DFT (PBE) run on WC-type niobium nitride finished: near-Fermi-level density of states (DOS, window half-width ≈ 0.2 eV) = 0.117 states/eV per atom